Computed values

When YLuTa₂O₈ [I4̄] is calculated with MACE-MPA-0 (machine-learned potential), the ΔHf is -3.43 eV/atom.

When Sc4AgNi2Zn [R-3m] is calculated with PBEsol, the ΔHf is -0.38 eV/atom.

We ran rev-vdW-DF2 on Ta4AlGe [I422] (remark: doubtful: it includes the strain energy of another functional's geometry) and found that its ΔHf is -0.22 eV/atom.

We ran r²SCAN on Ca₂HgO₂I₂ [C2/m] and found that its ΔHf is -1.99 eV/atom.